Simulation summary

Compound & Space group & Functional & Shear modulus [GPa] & Young's modulus [GPa] & lab value \\
\hline
EuSbO$_4$ & P2$_1$/c, #14 & r2SCAN+rVV10 & 71 & 185 & - \\
Sc$_3$AsN & Cmcm, #63 & DFT-r2SCAN & 87 & 209 & - \\
Er2CoSn6 & Cmmm & r2SCAN+rVV10 & 48 & 118 & - \\
HfNb$_2$Mo & Immm, #71 & DFT-r2SCAN & 56 & 152 & - \\
Li$_2$IrGa & F$\bar{4}$3m, #216 & DFT-r2SCAN & 45 & 119 & - \\
B2 RuGa & Pm$\bar{3}$m, #221 & DFT-r2SCAN & 103 & 269 & - \\
Zn$_3$Mo$_2$O$_9$ & P2$_1$/m, #11 & r2SCAN+rVV10 & 26 & 68 & - \\
Ti2Ge & Pnma & DFT-r2SCAN & 73 & 184 & - \\
ZrNiCd & P$\bar{6}$2m, #189 & DFT-r2SCAN & 40 & 108 & - \\
CNSOF$_5$ & P$\bar{1}$, #2 & r2SCAN+rVV10 & 5 & 14 & - \\
Sc$_2$W$_3$Ge$_4$ & Pnma, #62 & DFT-r2SCAN & 93 & 237 & - \\
Mn$_2$Pt$_5$Ga & Pbam, #55 & DFT-r2SCAN & 74 & 198 & - \\
CuCd$_2$GaSe$_4$ & I$\bar{4}$2m, #121 & DFT-r2SCAN & 21 & 56 & - \\
antiperovskite Sr3SnO & Pm-3m & DFT-r2SCAN & 40 & 95 & - \\
Sc$_5$GeS$_5$ & C2/m, #12 & DFT-r2SCAN & 58 & 142 & - \\
Ti$_4$ZnN$_2$ & Cmcm, #63 & DFT-r2SCAN & 124 & 307 & - \\
Y2Ti3O9 & Pnma & DFT-r2SCAN & 101 & 256 & - \\
hcp Sc & P6$_3$/mmc, #194 & DFT-r2SCAN & 37 & 92 & shear modulus = 29.1 GPa (α, close-packed hexagonal, 300 K), Young's modulus = 74.4 GPa (α, 300 K) \\
NbPt2 & Immm & DFT-r2SCAN & 114 & 299 & - \\
Magnéli phase V$_7$O$_{13}$ & - & DFT-r2SCAN & 97 & 252 & - \\
Zr$_2$Zn$_2$Al & Fdd2, #43 & DFT-r2SCAN & 64 & 163 & - \\
Sr6ZrO8 & Fm-3m & r2SCAN+rVV10 & 60 & 149 & - \\
AgAsS & Pnma & DFT-r2SCAN & 13 & 36 & - \\
Sr$_2$TeF$_2$ & P$\bar{3}$m1, #164 & DFT-r2SCAN & 26 & 65 & - \\
ScTe$_4$ & P4/mcc, #124 & r2SCAN+rVV10 & 21 & 51 & - \\
HfTa$_3$C$_4$ & Pm$\bar{3}$m, #221 & DFT (LDA) & 237 & 575 & - \\
Bi3SbS6 & P21/m & r2SCAN+D4 & 17 & 44 & - \\
CaAg & Cmcm, #63 & DFT-r2SCAN & 15 & 40 & - \\
Sc2FeIr5B2 & P4/mbm & DFT-r2SCAN & 117 & 304 & - \\
RbLiSnO2 & C2/m & r2SCAN+rVV10 & 13 & 35 & - \\
Mn$_3$Ga$_2$Al$_2$ & P4/mmm, #123 & DFT-r2SCAN & 65 & 153 & - \\
Sc$_6$Mg$_2$O & P$\bar{3}$m1, #164 & DFT-r2SCAN & 41 & 102 & - \\